Simulation summary

An In atom (bonded to 5 O; 3.33 Å from the defect) at interstitial H (charge +1; as a hydroxyl; nearest metals In at 2.5 Å, In at 2.6 Å, In at 2.7 Å, In at 2.8 Å and Zn at 2.9 Å) in amorphous In-Zn oxide (In:Zn = 5:1) was studied in DFT (r2SCAN) (remark: not checked against measurements; a learned potential made the glass; without the cell's charged background, about 0.2 eV higher per unit of positive charge; with the core hole its sign may differ), where its initial-state In 1s binding energy relative to the average for indium in the defect-free film equals -0.07 eV and its In 1s binding energy shift in the initial-state approximation, relative to the same atom without the defect equals 0.15 eV.

Within DFT (r2SCAN), an In atom (bonded to 4 O; 3.56 Å from the defect) at an O vacancy holding one H (charge +1; as H on metal; the missing O was bonded to 4 In; nearest metals In at 1.9 Å, In at 2.4 Å, In at 2.4 Å, In at 2.8 Å and Zn at 3.5 Å) in amorphous In-Zn oxide (In:Zn = 2:1) (remark: not checked against measurements; a learned potential made the glass; without the cell's charged background, about 0.2 eV higher per unit of positive charge; with the core hole its sign may differ) is found to have an initial-state In 1s binding energy relative to the average for indium in the defect-free film of 0.56 eV and an In 1s binding energy shift in the initial-state approximation, relative to the same atom without the defect of 0.18 eV.

An In atom (bonded to 6 O; 3.95 Å from the defect) at an O vacancy holding two H (charge 0; as two H on metals; the missing O was bonded to 3 Ga; nearest metals Ga at 1.9 Å, Ga at 2.3 Å, Ga at 2.4 Å, Ga at 2.9 Å and Ga at 3.0 Å) in a-InGaO (In:Ga = 1:2) was studied in DFT (r2SCAN) (remark: not checked against measurements; a learned potential made the glass; with the core hole its sign may differ), where its initial-state In 1s binding energy relative to the average for indium in the defect-free film equals -0.66 eV and its In 1s binding energy shift in the initial-state approximation, relative to the same atom without the defect equals -0.12 eV.

An In atom (bonded to 6 O; 2.94 Å from the defect) at interstitial H (charge -1; as a hydroxyl; nearest metals In at 2.7 Å, In at 2.9 Å, Ga at 3.1 Å, Ga at 3.2 Å and In at 3.2 Å) in amorphous In-Ga-Zn oxide (In:Ga:Zn = 1:2:1) was studied in DFT (r2SCAN) (remark: not checked against measurements; a learned potential made the glass; metals trap two of the electrons, and in HSE06 such forms are almost never as stable as charge +1; includes a lasting rearrangement of the glass; without the cell's charged background, about 0.2 eV higher per unit of positive charge; with the core hole its sign may differ), where its initial-state In 1s binding energy relative to the average for indium in the defect-free film equals -0.45 eV and its In 1s binding energy shift in the initial-state approximation, relative to the same atom without the defect equals 0.29 eV.